When Pb2MgWO6 (C2221) is measured, the density is 9190 kg/m³. r2SCAN gives Pb₂MgWO₆ (lead magnesium tungstate) (Pnnm) a calculated density of 9.38 g/cm3 and an E_coh of 5.32 eV atom⁻¹. PBE predicts that UTc₂Al (Fm-3m) has a calculated density of 11.35 g/cm3, an E_compound − E_competing phases of 95 meV per atom, an E_coh of 6.09 eV atom⁻¹ and a Fermi-level density of states of 1.49 per eV per atom. r2SCAN predicts that MoNiP2 (P63/mmc) has a calculated density of 6.72 g/cm3, an E_compound − E_competing phases of -31 meV per atom, an E_coh of 4.89 eV atom⁻¹ and a Fermi-level density of states of 0.26 per eV per atom. r2SCAN predicts that NaVAs (P4/nmm) has a calculated density of 4.27 g/cm3, an E_coh of 3.45 eV atom⁻¹ and a Fermi-level density of states of 0.019 per eV per atom. Experiment gives Dy2O3 (hexagonal) a density of 8.012 g/cm³. HSE06 gives monoclinic dysprosia a calculated density of 9.05 g/cm3 and an E_compound − E_competing phases of 42 meV per atom. r2SCAN predicts that Co₃OF₅ (P2₁/m) has a calculated density of 4.85 g/cm3, an E_compound − E_competing phases of 51 meV per atom and an E_coh of 4.39 eV atom⁻¹. Experiment gives Mn4B (orthorhombic, Fddd) a density of 6.87 g/cm³ (theoretical density). r2SCAN gives Mn₄B (I4/mcm) a calculated density of 6.59 g/cm3, an E_compound − E_competing phases of 121 meV per atom, an E_coh of 3.89 eV atom⁻¹ and a Fermi-level density of states of 0.34 per eV per atom. r2SCAN gives InAlF₆ (R-3) a calculated density of 4.25 g/cm3, an E_compound − E_competing phases of 0 meV per atom and an E_coh of 4.75 eV atom⁻¹.